{"compound": "scandium aluminum phosphide (Sc2AlP3)", "space_group": "P-6m2", "system": "at 10 GPa", "method": "r2SCAN+rVV10", "DOS near EF (about ±0.2 eV) [states/eV per atom]": 0.161}
{"compound": "Mn5Si3-type Y5Si3", "method": "r2SCAN meta-GGA", "length of lattice vector a [Å]": 8.454, "lattice constant c [Å]": 6.398, "density ρ [g/cm^3]": 4.435, "mean nearest-neighbour distance [Å]": 2.945, "shortest center-to-vertex distance in the Y coordination polyhedron [Å]": 2.909, "maximum first-shell bond length around yttrium [Å]": 3.805, "experiment": "a = 8.403, c = 6.303 Å (Mn5Si3 type), density = 4.46 g/cm³ (Mn5Si3 type)"}